DFT results

At the r2SCAN+rVV10 level, the (01-14) facet of trigonal Mg3H4O [P3m1, No. 156] shows a surface energy of 0.58 J/m². At the r2SCAN meta-GGA level, the (110) surface of Be2Mn2Al3Rh5Se16 [P2] shows a surface energy of 0.63 J/m². At the r2SCAN+rVV10 level, the (100) surface of CsGeSe2 [C2/m] shows a surface energy of 0.26 J/m². At the r2SCAN+rVV10 level, the (221) surface of PbBi2Te4 [C2/c] shows a surface energy of 0.35 J/m². At the r2SCAN meta-GGA level, the (131) surface of MoSi2 [Cccm] shows a surface energy of 2.25 J/m². According to r2SCAN+rVV10, the (201) facet of tetragonal InSn [P4/mmm, No. 123] has a surface energy of 0.52 J/m². According to r2SCAN+rVV10, the (22-1) surface of PbAs2Te4 [C2/c] has a surface energy of 0.32 J/m². According to r2SCAN+rVV10, the (122) surface of In4As3P [Pmm2] has a surface energy of 0.73 J/m². According to r2SCAN meta-GGA, the (312) facet of cubic TaNb6Al [Pm-3, No. 200] has a surface energy of 2.53 J/m². According to r2SCAN meta-GGA, the (100) facet of orthorhombic Cu3As [Pmmn, No. 59] has a surface energy of 0.53 J/m². According to r2SCAN meta-GGA, the (012) facet of monoclinic Y2Si2O7 [P21/m, No. 11] has a surface energy of 1.22 J/m². According to r2SCAN meta-GGA, the (001) facet of monoclinic Cs4BiSb3 [P21, No. 4] has a surface energy of 0.14 J/m². According to r2SCAN+rVV10, the (331) facet of cubic ordered Cd0.875Zn0.125Te [F-43m, No. 216] has a surface energy of 0.47 J/m². According to r2SCAN meta-GGA, the (101) facet of monoclinic Ni2V8O15 [C2/c, No. 15] has a surface energy of 1.34 J/m². According to r2SCAN meta-GGA, the (011) facet of orthorhombic HfTaZnGa4Si [Pmm2, No. 25] has a surface energy of 1.60 J/m². At the r2SCAN+rVV10 level, the (110) facet of cubic Sc2TcNi [Fm-3m, No. 225] (ISPIN = 1) shows a surface energy of 2.15 J/m². According to r2SCAN meta-GGA, the (211) surface of DyGa2Sn14 [F-43m] has a surface energy of 0.62 J/m². At the DFT (PBEsol) level, the (100) facet of cubic Ba4Sn3SbO12 [Im-3m, No. 229] shows a surface energy of 0.93 J/m². At the r2SCAN+rVV10 level, the (100) facet of orthorhombic KBeAlAsP [Imm2, No. 44] shows a surface energy of 0.83 J/m². At the r2SCAN+rVV10 level, the (101) surface of Ag2MgGeTe4 [Pc] shows a surface energy of 0.42 J/m². At the r2SCAN meta-GGA level, the (100) facet of cubic CsMgBr3 [Pm-3m, No. 221] shows a surface energy of 0.21 J/m². According to r2SCAN+U+rVV10, the (130) facet of tetragonal WOF4 [I4/m, No. 87] has a surface energy of 0.11 J/m². According to r2SCAN meta-GGA, the (100) facet of tetragonal MgSnP2 [P-4m2, No. 115] has a surface energy of 0.83 J/m². According to r2SCAN+rVV10, the (10-13) facet of hexagonal ordered W0.5Mo0.5SeS [P-6m2, No. 187] (remark: may be polar) has a surface energy of 1.21 J/m². At the r2SCAN meta-GGA level, the (10-10) facet of hexagonal CoBe2 [P-62m, No. 189] (remark: perhaps lowered by a distortion) shows a surface energy of 2.25 J/m². At the r2SCAN+rVV10 level, the (111) surface of (NO)(B2F7) [P1] (remark: may be polar) shows a surface energy of 0.27 J/m². According to r2SCAN+rVV10, the (01-12) facet of trigonal HgGe4Te5 [P3m1, No. 156] has a surface energy of 0.40 J/m². According to r2SCAN+U, the (120) facet of orthorhombic MnTcO3 [Pnma, No. 62] has a surface energy of 1.78 J/m². At the r2SCAN+rVV10 level, the (10-17) facet of rhombohedral Sc2SnTe [R-3m, No. 166] shows a surface energy of 0.89 J/m². According to r2SCAN meta-GGA, the (001) surface of SiC [Pbca] has a surface energy of 1.81 J/m². Measurements on SiC (hexagonal, P63mc) find a mean surface energy of 3 J/m². According to r2SCAN meta-GGA, the (02-21) facet of rhombohedral Ta2NiAl3 [R-3m, No. 166] (ISPIN = 1) has a surface energy of 2.36 J/m². According to r2SCAN+rVV10, the (110) facet of monoclinic TiSb2O5 [C2/c, No. 15] has a surface energy of 0.31 J/m².